{"formula": "Ta4As3P", "sg": "C2", "case": "neutral Ta vacancy (site 1 of 3), 32-atom cell", "xc": "r2SCAN meta-GGA", "remark": "doubtful", "calculated gap between filled and empty levels [eV]": 0.000}
{"formula": "tetragonal In2PAs", "sg": "P-4m2, #115", "case": "neutral In vacancy (V(In)), simulation box of 32 atoms", "xc": "DFT (PBE)", "remark": "doubtful: the moment doesn't fit the electron count, so bands are partly filled on this k-mesh", "calculated gap between filled and empty levels [eV]": 0.000}
{"formula": "Ga3Te2Se", "sg": "C2/m", "case": "Fe substituting for Ga (next to 1 Ga, 2 Se and 1 Te), 1 in 18", "xc": "DFT (PBE)", "remark": "doubtful: the moment doesn't fit the electron count, so bands are partly filled on this k-mesh", "calculated gap between filled and empty levels [eV]": 0.000}
{"formula": "rhombohedral SiGe", "sg": "R-3m, #166", "case": "Al replacing Si (Al(Si)), -1% biaxial strain in the (0001) plane (cubic {111}), 12.5% Al substitution", "xc": "r2SCAN meta-GGA", "calculated gap between filled and empty levels [eV]": 0.000}
{"formula": "trigonal Sn2Ge3Si3", "sg": "P3m1, #156", "case": "In replacing Ge (In(Ge)) (site 3 of 3), 1 in every 12 substituted", "xc": "DFT-LDA", "calculated gap between filled and empty levels [eV]": 0.000}
{"formula": "cubic Al4N3P", "sg": "P-43m, #215", "xc": "r2SCAN meta-GGA", "calculated gap between filled and empty levels [eV]": 0.119}
{"formula": "orthorhombic Ga3InSb4", "sg": "Amm2, #38", "case": "Sn replacing Sb (Sn(Sb)) (next to 2 Ga and 2 In), doped with 6.25% tin", "xc": "PBEsol+D3", "calculated gap between filled and empty levels [eV]": 0.000}
{"formula": "cubic Li3Sb", "case": "neutral Li vacancy (V(Li)) (next to 8 Li), simulation box of 32 atoms", "xc": "PBE0", "calculated gap between filled and empty levels [eV]": 0.000}
{"formula": "monoclinic Ge2STe", "sg": "Cm, #8", "case": "Sb replacing Ge (Sb(Ge)) (site 1 of 2), 1 in every 18 substituted", "xc": "r2SCAN meta-GGA", "calculated gap between filled and empty levels [eV]": 0.000}
{"formula": "cubic Cu2O", "sg": "Pn-3m, #224", "case": "neutral O self-interstitial (O(i)), simulation box of 24 atoms", "xc": "r2SCAN meta-GGA", "calculated gap between filled and empty levels [eV]": 0.000}
{"formula": "rhombohedral InGaAsBi", "sg": "R3m, #160", "xc": "r2SCAN meta-GGA", "calculated gap between filled and empty levels [eV]": 0.000}
{"formula": "rhombohedral SnGaCo3S2", "sg": "R-3m, #166", "case": "Pb replacing Ga (Pb(Ga)), 1 in every 4 substituted", "xc": "DFT (PBEsol)", "calculated gap between filled and empty levels [eV]": 0.000}